First-principles data

- TlSbI4 (No. 65): revPBE+D3(BJ) average electron effective mass 0.28 m₀
- Sb2AsPO10 (No. 5), [001] axis strained uniaxially by -0.75%: PBE average electron effective mass 0.53 m₀
- Mg2CdZnO4 (No. 44): PBE+D3 average electron effective mass 0.21 m₀
- PbSn3O4 (Cm), at 2 GPa: PBEsol average electron effective mass 0.24 m₀
- WMoSSe3 (No. 156), applied [1-100]–[11-20] shear of +1.5%: rev-vdW-DF2 (remark: doubtful) average electron effective mass 0.54 m₀
- YAl5N6 (P-3m1), on the lattice of YGa5N6: LDA average electron effective mass 0.57 m₀
- luzonite Ga0.75Al0.25As (No. 215): mBJ average electron effective mass 0.11 m₀
- SnCSi2O8 (No. 71): mBJ average electron effective mass 0.44 m₀
- Ge3Si3N8 (Pm), -3% biaxial strain in the (001) plane: PBE+D3(BJ) average electron effective mass 0.39 m₀
- TiSn2Si3O12 (P2), -1% biaxial strain in the (100) plane: PBEsol average electron effective mass 0.82 m₀
- CdZnTe2 (R3m): WC average electron effective mass 0.05 m₀
- GeSi2O6 (No. 5): LDA average electron effective mass 0.59 m₀
- BaPbZr2O6 (No. 107), (001) biaxial strain, ε = -0.8%: PBEsol (remark: doubtful) average electron effective mass 0.43 m₀
- LaSc2YO6 (No. 155): PBE average electron effective mass 0.90 m₀
- CsZnAs3O6 (R3): LDA average electron effective mass 0.95 m₀
- CsPbI3 (I4/mcm), +3.6% uniaxial strain along [100], other dimensions held: rSCAN average electron effective mass 0.19 m₀